First-principles data

Ru(cyclo[CCHCHCHCHCH])(chd) adsorbed on Ru(0001) precovered with 3.8 CO per nm² (1.59 nm² cell, chd: 1,3-cyclohexadiene) was studied in rev-vdW-DF2, where its shortest Ru-Ru bond length at the adsorbate/surface interface equals 2.49 Å, its nearest-neighbour C_ads–Ru_surf distance equals 2.15 Å, its maximum Ru–C bond distance in the adsorbate equals 2.25 Å and its max. C-C bond length (adsorbate) equals 1.54 Å.